Calculated properties

* Hf-Ti-Cu compound HfTiCu (space group P4/nmm, tetragonal), (110) slab, 8.6 Å thick layer: HISS density of states within about 0.2 eV of the Fermi level 0.661 states/eV per atom
* Fe-Al compound Fe2Al3 (space group I4/mmm, tetragonal), (001) slab, 14.2 Å thick layer: DFT (LDA) density of states within about 0.2 eV of the Fermi level 0.808 states/eV per atom, largest spin moment on one atom 0.000 μB
* CaC12 (space group P6/mmm), sheet, 1 layer: HSE12s density of states within about 0.2 eV of the Fermi level 0.161 states/eV per atom
* scandium carbide Sc5C (space group R-3m, rhombohedral), (11-20) slab, 9.8 Å thick layer: DFT (PBEsol) density of states within about 0.2 eV of the Fermi level 1.361 states/eV per atom
* titanium niobium antimonide Ti2NbSb (space group P4/mmm, tetragonal): DFT (LDA) density of states within about 0.2 eV of the Fermi level 0.819 states/eV per atom, mean Fermi velocity 3.071 10⁵ m/s
* hafnium silicide HfSi2, (0001) surface slab, with a thickness of about 11 Å: DFT (PBEsol) density of states within about 0.2 eV of the Fermi level 0.389 states/eV per atom
* vanadium nitride V4N3, (100) surface slab, thickness of about 8 Å, with substitution of the outermost V by Nb: BEEF-vdW density of states within about 0.2 eV of the Fermi level 0.699 states/eV per atom
* Sc-Pt-In compound Sc4PtIn3 (space group P4/mmm, tetragonal), (110) slab, 4.6 Å thick layer: DFT (r2SCAN) (remark: doubtful) density of states within about 0.2 eV of the Fermi level 0.699 states/eV per atom
* lanthanum iridium germanide LaIrGe (space group P2_13, cubic), (001) slab, 12.9 Å thick layer: hybrid DFT (HSE06) density of states within about 0.2 eV of the Fermi level 0.410 states/eV per atom
* Ti-Pt-Pd compound Ti5Pt4Pd (space group P4/mmm, tetragonal): r²SCAN+D3(BJ)-ATM+SOC density of states within about 0.2 eV of the Fermi level 1.050 states/eV per atom
* Ca2Pd3 (space group P4/mbm): DFT (r2SCAN) (remark: doubtful) density of states within about 0.2 eV of the Fermi level 0.321 states/eV per atom
* In-Sn compound In3Sn (space group Pm-3m, cubic), (111) slab, 8.1 Å thick layer: DFT (LDA) (remark: doubtful) density of states within about 0.2 eV of the Fermi level 0.425 states/eV per atom
* Mg-Pr compound Mg3Pr (space group Fm-3m, cubic): mBEEF (remark: doubtful) density of states within about 0.2 eV of the Fermi level 1.214 states/eV per atom, mean Fermi velocity 1.705 10⁵ m/s, spin polarisation near the Fermi level 74.40 %
* barium lanthanum nickel arsenide BaLaNi2As2 (space group P-3m1, trigonal), (11-20) slab, 8.2 Å thick layer: DFT (PBEsol) density of states within about 0.2 eV of the Fermi level 1.013 states/eV per atom
* Pt-Au compound PtAu2 (space group P-3m1, trigonal): DFT (PBEsol) density of states within about 0.2 eV of the Fermi level 0.410 states/eV per atom, mean Fermi velocity 8.211 10⁵ m/s
* V3Ru4Ni (space group I4/mmm): DFT (PBEsol) density of states within about 0.2 eV of the Fermi level 1.009 states/eV per atom, shear modulus (Hill average) 109.8 GPa, Young's modulus (Hill average) 290.4 GPa, elastic constant C11 455.1 GPa, elastic constant C12 160.4 GPa, elastic constant C13 213.8 GPa